With DFT-PBEsol, we obtain for the (11-20) surface of MgCd2ZnS4 (P3m1) (8.0 Å film) an ionisation energy of 6.15 eV.

With DFT-PBEsol, we obtain for Zn substituting for Mg in MgFe2O4 (Imma) (1 in 4) an a of 5.866 Å, a length of lattice vector b of 5.866 Å, a c of 8.579 Å, an average distance from the dopant site to its 4 nearest neighbors of 1.968 Å and a change in average atomic volume of -0.241 %.

With DFT-PBEsol, we obtain for MoW2Si6 (C222, #21) a cell volume per atom of 13.3 Å³/atom.

With MACE-MPA-0 (machine-learned potential), we obtain for the (100) face of Ta2O5 (tantalum pentoxide) (Cmmm, #65) (5.8 Å thick film) a γ_surf of 0.60 J/m².